Simulation summary

Compound, Symmetry, Case, Theory, Result
ordered GaTe₀.₂₅Se₀.₇₅, "P6₃mc, hexagonal", +1.5% uniaxial strain parallel to [11̄00], DFT (LDA), volume 25.3 Å³/atom
AgCu, "P4/mmm, tetragonal", -, BEEF-vdW, energy of formation 0.10 eV/atom